First-principles data

At the DD-PBE0 on HSE06 geometries level, B_{Si}-Co_{i} in diamond cubic Si (charge 0, spin 1, about C3v symmetry, nucleus: Si with 4 Si at 2.35 to 2.36 Å, 4.54 Å from the atom with the most spin, mean of 3 alike) (remark: the isotropic part lacks core polarization) shows a ²⁹Si a_iso of -3.78 MHz and a ²⁹Si anisotropic HFCC A_aniso (A∥ = A_iso + 2A_aniso) of -0.63 MHz.
According to DFT-HSE06, B_{Si}-C_{i} in 4H-CSi in P63mc, #186 (4H polytype, charge 0, spin 1/2, on the hexagonal site of Si, about Cs symmetry, nucleus: Si with 4 C at 1.87 to 1.94 Å, 2.94 Å from the atom with the most spin, mean of 2 alike) (remark: the isotropic part lacks core polarization) has a ²⁹Si a_iso of -85.1 MHz and a ²⁹Si anisotropic HFCC A_aniso (A∥ = A_iso + 2A_aniso) of -5.62 MHz.
According to DD-PBE0 on HSE06 geometries, C on Si's site next to O on N's site in β-Si3N4 in P63/m (charge 0, spin 1/2, on the N site with 3 Si at a mean 1.73 Å, about Cs symmetry, nucleus: Si with 4 N at 1.72 to 1.76 Å, 2.72 Å from the atom with the most spin, mean of 2 alike) (remark: the isotropic part lacks core polarization) has a ²⁹Si a_iso of -33.5 MHz and a ²⁹Si anisotropic HFCC A_aniso (A∥ = A_iso + 2A_aniso) of -1.97 MHz.